{"compound": "HfRuPtZn", "space_group": "F-43m, #216", "method": "r²SCAN", "Tc with μ* = 0.10 [K]": 0.00, "Tc with μ* = 0.16 [K]": 0.00}
{"compound": "Zr3Ni4Bi2Sb2", "space_group": "I-42m, #121", "system": "at 300 K", "method": "r²SCAN", "phonon frequency below which 50% of the heat is carried [1/cm]": 44, "phonon frequency below which 90% of the heat is carried [1/cm]": 122}
{"compound": "LaYS2F2", "space_group": "P4mm, #99", "method": "r²SCAN", "remark": "without LO-TO splitting", "maximum zone-center phonon frequency (no LO-TO splitting) [1/cm]": 352}
{"compound": "SrPd2As2", "space_group": "I4/mmm, #139", "method": "r²SCAN", "median phonon energy weighted by contribution to the resistivity at 77 K [meV]": 6.3}